Task: estimate the DFT (r2SCAN) result for an O atom (bonded to 2 In and 1 Ga; 3.87 Å from the defect) at an O vacancy holding one H (charge -1; as H on metal; the missing O was bonded to 2 In, 1 Ga and 1 Zn; nearest metals In at 1.9 Å, Ga at 1.9 Å, Zn at 2.0 Å, In at 2.7 Å and Ga at 3.6 Å) in a-InGaZnO4 obtained at a quenching rate of 270 K ps⁻¹ (remark: such values missed their lab check; a learned potential made the glass; it may ionize in a larger cell; metals trap two of the electrons, and in HSE06 such forms are almost never as stable as charge +1).
Answer: ¹⁷O C_Q 4.01 MHz and electric-field-gradient (EFG) asymmetry η 0.57